| Formula | Symmetry | System | Method | Remark | Result |
|---|---|---|---|---|---|
| Ag2PbGeCl6 | R3 | - | WC | - | volume per atom 25.1 Å3/atom |
| Mg2CdZnTe4 | P-4m2 | +2% biaxial strain in the (110) plane | DFT-r2SCAN | - | ε(0) 9.1 |
| beta1-Cu3Al | Fm-3m | biaxial ε_∥ = -1%, (111) plane | DFT-r2SCAN | - | frequency of the lowest Γ-point optical mode (negative values denote imaginary frequencies) 163.7 cm^-1 |
| KNa2TlBrCl3 | Pm | +3% biaxial strain in (001), no Poisson relaxation | SevenNet-0 (machine-learned potential) | - | frequency of the lowest Γ-point optical mode (negative values denote imaginary frequencies) 33.85 cm^-1 |
| Nb2V3Fe | R-3m | biaxial ε_∥ = -1.5%, (0001) plane | MS1 | - | density of electronic states g(E) within roughly 0.2 eV on either side of the Fermi level 0.852 states/eV per atom; strain energy per atom 5.055 meV/atom; direction-averaged in-plane stress σ_ip (positive for tension) -3.799 GPa |
| Ta2NbN3 | P-62c | - | r2SCAN+SOC | - | formation enthalpy -1.34 eV per atom |
| W2RhAg | I4/mmm | - | MACE-MPA-0 (machine-learned potential) | - | volume per atom 15.6 Å3/atom |
| Na2LiAgAu2C6 | C2 | - | DFT-PBEsol | - | isotropic aggregate V_S 1.965 km s⁻¹; θ_D^el 243.2 K |
| LiMgPdSn-type VFeCoSi | - | at the lattice parameters of VFeCoGa | DFT-r2SCAN | - | frequency of the lowest Γ-point optical mode (negative values denote imaginary frequencies) 214.5 cm^-1 |
| HfIrCuAl | Imm2 | - | MACE-MPA-0 (machine-learned potential) | - | volume per atom 15.5 Å3/atom |
| Nb2GeC MAX phase | P63/mmc | - | DFT-r2SCAN | - | frequency of the lowest Γ-point optical mode (negative values denote imaginary frequencies) 104.5 cm^-1 |
| Pb4CdS3Se2 | I4mm | - | DFT-r2SCAN | - | calculated electronic band gap 0.53 eV |
| La2GaSi3 | Pmm2 | at the lattice parameters of Sr2GaSi3 | DFT-PBEsol | - | calculated electronic band gap 0.00 eV |
| L12 TiPd3 | - | [111] axis strained uniaxially by -3% | DFT-r2SCAN | doubtful: the average over energy may be far from the value at the Fermi level itself, and can even change the other way | density of electronic states g(E) within roughly 0.2 eV on either side of the Fermi level 0.504 states/eV per atom; average electron speed at the Fermi level 2.323 10⁵ m/s |
| montroydite (mercury monoxide) | - | biaxial ε_∥ = +1%, (001) plane | r2SCAN+D3(BJ) | without LO-TO splitting | top zone-centre optical mode 596 cm^-1 |
| Ga2SeS | P2/m | - | revTPSS | - | calculated minimum direct band gap 1.636 eV |
| Mg4Pd2GaAl | P-6m2 | - | AM05 | - | density of electronic states g(E) within roughly 0.2 eV on either side of the Fermi level 0.310 states/eV per atom |
| InGa2AlO6 | R-3 | - | DSH | - | calculated minimum direct band gap 6.097 eV |
| NbCo3Si4 | R3 | - | DFT (LDA) | - | volume per atom 12.0 Å3/atom |
| Zr2SiP3 | P-4m2 | - | DFT-PBEsol | - | density 5.140 g/cm^3; mean NN distance 2.596 angstrom; unit-cell edge length a 3.494 angstrom; lattice parameter c 8.028 angstrom; mean Zr-site bond distance (CN = 9) 2.718 angstrom |
| FeGa2Te4 | P-42m | [001] axis strained uniaxially by -2.4% | DFT-PBEsol | not the ground state | net spin moment 0.55 μ_B/atom |
| BGa2As2Sb | P3m1 | - | DFT-r2SCAN | - | density 5.497 g/cm^3; mean NN distance 2.298 angstrom; unit-cell edge length a 3.905 angstrom; lattice parameter c 9.649 angstrom; mean B-site bond distance (CN = 4) 2.299 angstrom |
| Mg2Al2S3Te2 | P-3m1 | - | optB86b-vdW | - | CBM effective mass 0.34 m₀ |
| CdCN2 | R-3m | -1.5% biaxial strain in the (11-20) plane | DFT-PBEsol | - | calculated minimum direct band gap 2.350 eV |